Calculations on Ce2BiSbSe2 (P-4m2) with r2SCAN+rVV10 yield a formation energy of -1.6 eV per atom. With DFT (r2SCAN), we obtain for Mg4In2Ga (Cmcm) an electrons per atom (filled shells, In 5s) of 1.5, a band centre from the Fermi level (filled shells, In 5s) of -5.55 eV, an electrons per atom (filled shells, In 5p) of 3.0, a band centre from the Fermi level (filled shells, In 5p) of -2.83 eV, an electrons per atom (filled shells, Ga 4s) of 1.7 and a band centre from the Fermi level (filled shells, Ga 4s) of -5.98 eV.